{"compound": "amorphous Ga2O3", "system": "O atom (bonded to 3 Ga; 2.78 Å from the defect) at an O vacancy (charge 0; the missing O was bonded to 3 Ga; nearest metals Ga at 1.4 Å, Ga at 1.6 Å, Ga at 2.3 Å, Ga at 3.1 Å and Ga at 3.6 Å)", "method": "LAK on r2SCAN geometries", "remark": "such values missed their lab check; a learned potential made the glass", "oxygen-17 quadrupolar coupling C_Q [MHz]": 4.63}
{"compound": "gas-phase reaction NiF2 + H2 → NiHF + HF", "method": "CCSD(T)//PBE0-D3(BJ)", "remark": "not checked against measurements; the saddle lies below the separated products; the program warned about an electronic state; oxidative addition wasn't searched", "one-step enthalpic barrier at 298 K, measured from the isolated reactants [kJ/mol]": 87.1}
{"compound": "solid Ga2(C11H23NO3)2(Me)2 (C11H23NO3 has SMILES COCCN(CC(C)(C)[O-])CC(C)(C)[O-])", "system": "molecular crystal, SG P-1, 1 f.u./primitive cell, hypothetical structure modeled on the Al analog", "method": "rev-vdW-DF2", "density [g/cm³]": 1.460, "lowest optical phonon frequency at Γ [cm⁻¹]": 58}
{"compound": "hydroxylated (001) surface of monoclinic HfO₂ with 7.6 bridging OH groups per nm²", "system": "O atom (bonded to H and C; donating an H bond to O) of intact adsorbed acetic acid, adsorption density 0.95 nm⁻²", "method": "PBEsol ΔSCF on r2SCAN+rVV10 geometries", "remark": "its lab check passed, but had no case like this; at best metastable, as a reacted form is lower", "O 1s binding energy (referenced to the vacuum level of the adsorbate-free surface, calibrated to one measured line) [eV]": 538.88, "oxygen 1s core-electron binding energy shift (ΔCEBE) from the same level in the substrate [eV]": 3.48}
{"compound": "gaseous AlMe(NEtMe)", "system": "name: (ethylmethylamido)(methyl)aluminium", "method": "binary-encounter-Bethe (BEB) theory on G0W0 levels//ωB97X-D3(BJ)", "remark": "not checked against measurements", "E(σ_max) for electron-impact ionization [eV]": 68}
{"compound": "bare TiN(100)", "system": "ordered monolayer of the thiol C11H25NS (R-SH → RS* + ½ H2, R = 11-aminoundecyl), 3.74 molecules per nm², 1 per cell", "method": "BEEF-vdW on rev-vdW-DF2 geometries", "remark": "this kind of calculation missed its lab check; such changes were mostly too negative", "work function difference (coated minus uncoated) [eV]": 1.71}
{"compound": "adsorbate-free Rh (111) facet", "system": "surface Rh atom (bonded to 9 Rh, and to Si of the adsorbate; 0.1 Å above the adsorbate-free surface's top heavy atom; one of 2 alike) beside reacted SiH2 (split into SiH (on Rh) and H (on Rh)), adsorption density 1.01 nm⁻²", "method": "RPBE ΔSCF on r2SCAN+rVV10 geometries", "remark": "its lab check passed, but had no case like this; other products may be lower", "BE(Rh 3d5/2) relative to the Fermi edge with single-line experimental calibration [eV]": 306.93, "rhodium 3d5/2 core-electron binding energy shift (ΔCEBE) from the same level in the substrate [eV]": -0.29}
{"compound": "AlN (space group P63mc) doped with 1.3×10²¹ cm⁻³ Y (2.78% of the Al sublattice)", "system": "neutral dopants in a periodic supercell, undoped r2SCAN lattice parameters, without SOC", "method": "HSE06 on r2SCAN geometries", "remark": "not checked against measurements", "shift of the valence band maximum on doping, referenced to the host atomic cores [eV]": -0.050, "unfolded spectral weight of the valence band maximum [%]": 97, "Y contribution to the valence band maximum [%]": 2.2, "ΔE_CBM (doped minus undoped, host cores aligned) [eV]": -0.044, "retained spectral weight at the conduction band minimum (CBM) [%]": 96, "atom-projected weight of Y at the conduction band edge EC [%]": 2.9}
{"compound": "the reaction CH3CH2OH* → CH3CHOH* + H* on Mo(110) precovered with 2.7 CH2CHCH2 per nm²", "system": "1.12 nm² cell", "method": "RPBE//rev-vdW-DF2", "ETS − E(separately adsorbed products) [eV]": 0.86, "TS energy shift, covered minus clean surface, gas-referenced [eV]": 0.41}
{"compound": "uncoated θ-TaN(0001) whose outermost layer is Ta", "system": "ordered monolayer of the carboxylic acid C19H38O2 (R-COOH → RCOO* + ½ H2, R = octadecyl)", "method": "rev-vdW-DF2", "remark": "this kind of calculation missed its lab check; at one density or more, a carboxylate has bent over, and binds through its carbon too; at one density or more, a packing with broken molecules is lower, so the layer may not last", "most stable coverage by energy per molecule (among 3.84, 4.48 and 5.38) [molecules/nm²]": 3.84}
{"compound": "Be/Ge co-doped rocksalt GaN with 12.5% Be and 12.5% Ge on the cation sites", "system": "relaxed lattice parameters and positions (zero stress), one Ga₃₆Be₆Ge₆N₄₈ SQS, no configurational averaging", "method": "HSE06 on r2SCAN+rVV10 geometries", "remark": "not checked against measurements", "valence band edge relative to the wurtzite VBM, with levels aligned at the anions [eV]": -0.26, "LUMO level relative to the wurtzite phase's LUMO, aligned at the anions [eV]": -0.96}
{"compound": "rutile tin dioxide", "system": "In on the Sn site neighboring Ga on the Sn site (In_Sn–Ga_Sn), charge -1, spin 1/2, about Cs symmetry, nucleus: Sn with 6 O at 2.04 to 2.07 Å, 4.78 Å from the atom with the most spin", "method": "DFT-HSE06", "remark": "the isotropic part lacks core polarization", "principal ¹¹⁹Sn hyperfine coupling constant of smallest magnitude [MHz]": 13.3, "A(¹¹⁹Sn) principal value (middle in magnitude) [MHz]": 13.3, "largest-magnitude principal value of the ¹¹⁹Sn hyperfine tensor [MHz]": 14.5}
{"compound": "a-SiO₂ with 1.4 free OH/nm²", "system": "ligand transfer O* + BBr3 → O-BBr2* + Br*, which hands Br to a top Si atom (originally bonded to 4 O), 1.45 nm² supercell", "method": "RPBE//r2SCAN+rVV10", "remark": "not checked against measurements; one patch of a glass that a learned potential made; the site is in a strained three-membered ring; the surface is metastable, as it has a lower form", "ΔE‡ relative to the adsorbed state [eV]": 0.51, "TS energy relative to separated reactants [eV]": 0.72, "barrier height for the reverse reaction [eV]": 1.33, "overall activation barrier (maximum energy increase from any state to a subsequent one) [eV]": 0.72}
{"compound": "Ir(111), with a quarter layer of O in fcc hollows (2×2)", "system": "band of the skeletal bend at CH bonded to two C and Ru (mixed with the bend of CH bonded to two C and Ru; skeletal bend at Ru bonded to 10 C; the higher in wavenumber of 2 such; one mode per cell) at the reacting site after the step RuCp2 → C10H9Ru* + H* (RuCp2 dissociates at a C-H bond of a ring), 1.0 nm² cell", "method": "r2SCAN+rVV10", "remark": "such values missed their lab check in r2SCAN+rVV10; the product may have lower forms", "ν̃_harm [cm⁻¹]": 822}
{"compound": "Pt(CH₃)I(CO)₂ + HI → PtI₂(CO)₂ + CH₄ TS (protolysis, gas phase)", "system": "S = 0 pathway", "method": "ωB97X-D3(BJ)", "imaginary frequency magnitude [cm⁻¹]": 1045, "r(Pt–H) for the extra bond linking the two reactants [Å]": 1.75, "Mayer bond order of the additional Pt–H bond between the two reactants": 0.22, "net Hirshfeld charge on the first reactant moiety [e]": 0.27}
{"compound": "F on O's site in amorphous InGaZnO4", "system": "at an O site originally bonded to Ga at 1.84 Å, Ga at 1.88 Å, Zn at 2.03 Å", "method": "DFT-r2SCAN", "remark": "a learned potential made the glass; not checked against measurements; one site in one model; one of its charges may have a lower form; includes a lasting rearrangement of the glass; in a larger cell the conduction band may take its electrons", "(1+/1−) charge transition level below the CBM [eV]": -1.34}
{"compound": "the reaction SiBrCl* → SiCl* + Br* on Si-terminated ZrSi2(021) (axes c < a < b)", "method": "r2SCAN+rVV10//rev-vdW-DF2", "remark": "not checked against measurements", "reaction energy at infinite separation of the adsorbed species [eV]": -0.99}
{"compound": "N_O near the Al₂O₃/GaN(0001) interface", "system": "a-Al₂O₃/GaN(0001) (Ga face) interface 1, site in the a-Al₂O₃ 1.1 Å from the interface, 2 Al + 1 Ga neighbours", "method": "TASK", "remark": "one site in one model; one charge is only metastable; the glass itself may hold the carrier; includes a wider rearrangement of the stack; not converged with the cell's size; its depth differs with its charge; the same calculation in HSE06 missed its lab check", "thermodynamic charge-state transition energy (+3/+2) from the valence band top of GaN [eV]": -0.55}
{"compound": "cubic tungsten (W)", "space_group": "#223", "system": "diffusion of interstitial Rh", "method": "PBEsol on r2SCAN geometries", "remark": "not checked against measurements", "dissolution energy of Rh at the rate-limiting saddle point (reference: bulk rhodium) [eV]": 7.02}
{"compound": "Mo3Al", "space_group": "Pm-3n", "system": "Cd migration by the vacancy mechanism, on Mo's site, paired with a vacancy of Mo", "method": "PBEsol on r2SCAN geometries", "remark": "not checked against measurements", "Eb(solute–vacancy), with Eb > 0 for attraction [eV]": 1.58}
{"compound": "GaN(10-10), with one NH2 on each top Ga and one H on each top N", "system": "Ga atom (in CH5GaN; bonded to N and C, and to 2 N of the surface) of the adsorbed product of the step N-GaMe2* + NH3 → N-GaMe(NH2)* + CH4 (earlier: GaMe3 binds at N-H and loses Me as CH4), coverage 1.01 per nm²", "method": "r2SCAN ΔSCF on r2SCAN+rVV10 geometries", "remark": "not checked against measurements; the product may have lower forms", "chemical shift of the Ga 2p3/2 binding energy referenced to Ga bonded to 3 C in trimethylgallium (TMG) vapor [eV]": -2.07, "initial state contribution to the Ga 2p3/2 XPS shift relative to Ga bonded to 3 C in GaMe3 vapour [eV]": -0.68, "final-state part of the Ga 2p3/2 CLS vs. Ga bonded to 3 C in gas-phase trimethylgallium [eV]": -1.39}
{"compound": "cubic ordered ZnSe₀.₂₅S₀.₇₅", "space_group": "#215", "system": "Ni on the Zn site (Ni_Zn), ordered alloy", "method": "r2SCAN with HSE06 band edges", "remark": "less sure for a partly filled d or f shell; the host's gap may be too narrow; this method missed its lab check", "(1+/0) charge transition level above the VBM [eV]": 0.42, "donor ionization energy (1+/0) [eV]": 2.61, "acceptor ionization energy (0/1−) [eV]": 2.10, "(0/1−) charge transition level below the CBM [eV]": 0.93}
{"compound": "Ti-O bond breaking by HF₂⁻(aq) in TiO₂ modeled as a Ti(OH)₃-OTi(OH)₃ cluster", "system": "no additional explicit H2O molecules, 1 mol/L etchant, path in which the incoming group first binds to the metal", "method": "ωB97M-V/C-PCM//B3LYP-D4", "remark": "this method missed its lab check; the change with temperature is unreliable; the metal has fewer neighbors than in many solids, so may react far more easily than its film; the metal may hold too few waters; with so few waters the barrier may be far off; ωB97M-V's barriers on metals are below measured ones; forms with a further bridge, which can be much lower, were left out", "log₁₀(k_TST/s⁻¹) per bond (80 °C, [etchant] = 1 M)": 5.0}
{"compound": "Ge(111) with one F bonded to every outermost Ge atom", "system": "etch step (*Ge)3GeF + MeOH(g) → (*Ge)3Ge(OCH3) + HF(g) (MeOH replacing F), 1.25 nm² supercell", "method": "ωB97M-V//r2SCAN+rVV10 with a CCSD(T) cluster correction", "remark": "r2SCAN+rVV10 missed its lab check on barriers", "ΔE‡ relative to the adsorbed state [eV]": 0.56, "TS energy relative to separated reactants [eV]": -0.11, "reverse activation energy from the adsorbed products [eV]": 0.47, "max_(i<j) (Ej − Ei) along the reaction path, including desorption [eV]": 0.56}